tetragonal Rh2IrPt in P4/mmm, tetragonal by DFT (r2SCAN) => mean atomic volume 14.2 Å3/atom
SrMgIn2 in P4/mmm by DFT (r2SCAN) => reflectivity at 450 nm 61 %, reflectivity at 550 nm 57 %, reflectivity at 633 nm 70 %, reflectivity at 650 nm 72 %